Calculated properties

According to DFT-PBEsol, ScHf<sub>2</sub>B<sub>6</sub> (P-31m) has a density of states within about 0.4 eV of the Fermi energy of 0.167 states/eV per atom.
At the DFT-HSE06 level, a neutral Cu antisite on the Y site in MgYCu<sub>4</sub> (F-43m) (24 atoms per supercell) shows a density of states within about 0.4 eV of the Fermi energy of 0.381 states/eV per atom.
According to GFN1-xTB (tight binding), N substituting for C (site 2 of 7) in TaSi6C7 (R3m) (14.3% N) has a density of states within about 0.4 eV of the Fermi energy of 0.238 states/eV per atom.
At the BEEF-vdW level, Cd on the Al site (12-fold site) in G-phase Ti<sub>6</sub>Ni<sub>7</sub>Al<sub>16</sub> (1-in-16 replacement) shows a density of states within about 0.4 eV of the Fermi energy of 0.466 states/eV per atom.
According to MS-PBEl, a neutral H interstitial defect in ZrInSb<sub>2</sub> (Amm2) (24 atoms per supercell) has a density of states within about 0.4 eV of the Fermi energy of 0.344 states/eV per atom.
According to DFT-HSE06, Mn<sub>2</sub>FeCo (Pmm2) has a density of states within about 0.4 eV of the Fermi energy of 0.730 states/eV per atom.
According to DFT (LDA), a neutral N interstitial defect in AgSn<sub>2</sub>TeSe<sub>3</sub> (R-3m) (28 atoms per supercell) has a density of states within about 0.4 eV of the Fermi energy of 0.296 states/eV per atom.
According to OFR2, Mn substituting for Ti (site 1 of 2) in Ta3NbTi2C6 (P3m1) (1 in 8) has a density of states within about 0.4 eV of the Fermi energy of 0.337 states/eV per atom, an electron spin polarization in an energy window around E<sub>F</sub> of -2.07 %, a total spin magnetic moment of the cell of 1.824 μB and a maximum spin magnetic moment on a single atom of 2.202 μB.
At the DFT-HSE06 level, Ti<sub>5</sub>TaAl<sub>6</sub> (Cmmm) shows a density of states within about 0.4 eV of the Fermi energy of 0.512 states/eV per atom.
At the r2SCAN+rVV10+SOC level, a neutral Ca vacancy (next to 2 Au and 5 Ga) in Ca<sub>4</sub>AuGa<sub>3</sub> (Pmm2) (32 atoms per supercell) shows a density of states within about 0.4 eV of the Fermi energy of 0.613 states/eV per atom.
According to DFT-PBEsol, lautite (CuAsS) (Pnma) has a density of states within about 0.4 eV of the Fermi energy of 0.107 states/eV per atom.
At the r2SCAN+SOC level, Zr substituting for Sc (site 3 of 3) in YSc3Cu4 (P4/mmm) (1 in 12) (remark: doubtful: the average over energy may be far from the value at the Fermi level itself, and can even change the other way) shows a density of states within about 0.4 eV of the Fermi energy of 0.706 states/eV per atom.
At the DFT-r2SCAN level, Ga on the Si site (site 2 of 3) in Ru<sub>7</sub>Ge<sub>2</sub>Si<sub>5</sub> (P4/mmm) (dopant: Ga, 20%) shows a density of states within about 0.4 eV of the Fermi energy of 0.197 states/eV per atom.
According to AM05, Cd substituting for Ag in Zr3Ag (Pm-3n) (1 in 8) has a density of states within about 0.4 eV of the Fermi energy of 1.163 states/eV per atom.
According to N12, ZrNiGa (P-62m) has a density of states within about 0.4 eV of the Fermi energy of 0.532 states/eV per atom.
According to DFT-r2SCAN, a neutral Sn vacancy in Pd<sub>5</sub>SnSi (P4/mmm) (28 atoms per supercell) has a density of states within about 0.4 eV of the Fermi energy of 0.352 states/eV per atom.
At the DFT-HSE06 level, Zn on the Ga site (next to 8 Ga and 4 Mn) in Mn<sub>2</sub>Ga<sub>3</sub> (P4/m) (1-in-18 replacement) shows a density of states within about 0.4 eV of the Fermi energy of 0.380 states/eV per atom, an electron spin polarization in an energy window around E<sub>F</sub> of -23.78 %, a total spin magnetic moment of the cell of 44.02 μB and a maximum spin magnetic moment on a single atom of 3.915 μB.
According to BLYP, W substituting for Ti (site 1 of 3) in HfTi3C2As2 (P3m1) (1 in 12) has a density of states within about 0.4 eV of the Fermi energy of 0.520 states/eV per atom.
According to rev-vdW-DF2, a neutral Ni antisite on the Si site (next to 3 Si and 4 Ti) in TiNiSi<sub>4</sub> (C2/m) (36 atoms per supercell) has a density of states within about 0.4 eV of the Fermi energy of 0.410 states/eV per atom.
According to DFT-HSE06, S substituting for Se in Sc3SiSe2 (Immm) (25% S) has a density of states within about 0.4 eV of the Fermi energy of 0.268 states/eV per atom.
At the DFT-PBEsol level, Zn on the Ga site in Sc<sub>5</sub>Ga<sub>2</sub>Te (Fmmm) (1-in-8 replacement) shows a density of states within about 0.4 eV of the Fermi energy of 1.164 states/eV per atom.
At the DFT-PBEsol level, C substituting for N in YZr4N4 (I4/m) (1 in 16) shows a density of states within about 0.4 eV of the Fermi energy of 0.332 states/eV per atom.
According to DFT (LDA), Ge on the Sn site in Ga<sub>2</sub>SnBi<sub>2</sub> (I4/mmm) (1-in-5 replacement) has a density of states within about 0.4 eV of the Fermi energy of 0.526 states/eV per atom.
According to DFT-HSE06, Ti<sub>6</sub>As<sub>2</sub>O (C2/m) has a density of states within about 0.4 eV of the Fermi energy of 0.483 states/eV per atom.
According to rSCAN, a neutral W vacancy in Ta<sub>2</sub>WRu (Fm-3m) (32 atoms per supercell) has a density of states within about 0.4 eV of the Fermi energy of 0.378 states/eV per atom.
At the v2-sregTM level, TaWSi (Pnma) shows a density of states within about 0.4 eV of the Fermi energy of 0.592 states/eV per atom.
At the DFT-HSE06 level, Sn substituting for Al in Pt2CuAl (I4/mmm) (1 in 8) shows a density of states within about 0.4 eV of the Fermi energy of 0.189 states/eV per atom.
According to r2SCAN+rVV10, In on the Ag site in B11 TiAg (P4/nmm) (1-in-16 replacement) has a density of states within about 0.4 eV of the Fermi energy of 0.549 states/eV per atom.
At the DFT-PBEsol level, a neutral C interstitial in Ti<sub>2</sub>CSi MAX phase (32 atoms per supercell) shows a density of states within about 0.4 eV of the Fermi energy of 0.344 states/eV per atom.
At the HISS level, Na on the Zr site in ordered Hf<sub>0.5</sub>Zr<sub>0.5</sub>As<sub>0.5</sub>P<sub>0.5</sub> (P6<sub>3</sub>mc) (1-in-8 replacement) shows a density of states within about 0.4 eV of the Fermi energy of 0.269 states/eV per atom.
According to HISS, a neutral Sn vacancy in Ag<sub>2</sub>SnSb (P2<sub>1</sub>/m) (32 atoms per supercell) has a density of states within about 0.4 eV of the Fermi energy of 0.298 states/eV per atom.
At the DFT-PBEsol level, a neutral Zn-on-La antisite in LaNi3Zn2 (P6/mmm) (36-atom cell) shows a density of states within about 0.4 eV of the Fermi energy of 0.510 states/eV per atom.